At the r²SCAN level, the vanadium chromium germanide VCr$_{2}$Ge [P4$_{2}$/mmc] shows an unscreened Drude ħω_p of 3.24 eV, a lowest plasmon energy of 20.84 eV, a solar absorptivity of the opaque material of 40 %, a VLT (10 nm film) of 16 % and a mean imaginary part of the interband dielectric function from 800 to 2500 nm of 42. At the r²SCAN level, BaAl$_{2}$GeS$_{6}$ [P1] shows a Ba 5p electron count per atom (filled states) of 6.0, a centroid of the occupied Ba 5p PDOS (E$_{VBM}$ = 0) of -12.30 eV, an Al 3p electron count per atom (filled states) of 1.6, a Ge 4s electron count per atom (filled states) of 1.2, a centroid of the occupied Ge 4s PDOS (E$_{VBM}$ = 0) of -9.68 eV and a Ge 4p electron count per atom (filled states) of 2.2.